{"formula": "freestanding (001)-oriented Hf₀.₅Zr₀.₅O₂ thin film 6 cation layers thick, cut from the ferroelectric orthorhombic Pca2_1 phase", "case": "c is the polar axis, cation planes alternate between Hf and Zr, top and bottom surfaces each have 1 O replaced by 1 × 2 Cl per cell (26 Å²), face names follow the as-cut polarization", "xc": "one-shot HSE06 on r2SCAN+rVV10 orbitals and geometries", "remark": "not checked against measurements", "energy of the crystal that it was cut from relative to the bulk monoclinic (P21/c) phase [meV per cation]": 66.7}
{"formula": "a free-standing (101) film of 8 cation layers cut from polar orthorhombic (Pca21) HfO2", "case": "polar axis c, with 4 H2O taken up on each face per 36 Å² cell", "xc": "one-shot HSE06 on r2SCAN+rVV10 orbitals and geometries", "remark": "not checked against measurements", "energy of the crystal that it was cut from relative to the bulk monoclinic (P21/c) phase [meV per cation]": 71.9}
{"formula": "freestanding (101)-oriented ZrO₂ thin film 8 cation layers thick, cut from the ferroelectric orthorhombic Pca2_1 phase", "case": "bulk P ∥ c, clean slab", "xc": "r2SCAN+rVV10", "remark": "not checked against measurements", "energy of the crystal that it was cut from relative to the bulk monoclinic (P21/c) phase [meV per cation]": 34.8}